Calculated properties

crystal & space group & case & method & remark & result \\
\hline
monoclinic InIrO4 & P21/c, #14 & - & r²SCAN & - & quadrupole coupling size (Ir) 610 MHz; highest NQR line (Ir) 333 MHz \\
CaIr2O6 & P-31m & - & r²SCAN & - & Curie Weiss temperature 184 K; magnon bandwidth 264 meV; fastest magnon speed 33 km/s \\
CdSnGeAsP & P1 & - & r²SCAN & - & rms displacement at 298 K (Cd, a) 0.202 Å; rms displacement at 298 K (Cd, b) 0.116 Å; rms displacement at 298 K (Cd, c) 0.111 Å; rms displacement at 298 K (Sn, a) 0.101 Å; rms displacement at 298 K (Sn, b) 0.106 Å; rms displacement at 298 K (Sn, c) 0.111 Å \\
Hf2TiIn3 & Cmmm & - & r²SCAN & - & magnon bandwidth 299 meV; fastest magnon speed 100 km/s; slowest magnon speed 84 km/s \\
tetragonal ZrPd9Au2 & P4/mmm, #123 & 197Au Mössbauer resonance & r²SCAN & - & quadrupole splitting (Au) 0.16 mm/s; field gradient Vzz (Au) 1.49 ×10²¹ V/m²; field gradient's asymmetry (Au) 0.00 \\
alpha-Zr(SO4)2 & - & at 300 K & r²SCAN & - & lattice thermal conductivity within one 100 nm grain (b) 1.7 W/(m K); lattice thermal conductivity within one 100 nm grain (c) 1.1 W/(m K) \\
rhombohedral Ag6ReBr12 & R-3, #148 & - & r²SCAN & - & Curie temperature 140 K; mean field temperature 186 K; Curie Weiss temperature 186 K; magnon bandwidth 124 meV \\
rhombohedral RbTl2TmCl6 & R-3, #148 & - & HSE & 4f levels left out & calculated band gap with spin-orbit coupling 4.80 eV; calculated least direct gap with spin-orbit coupling 4.80 eV \\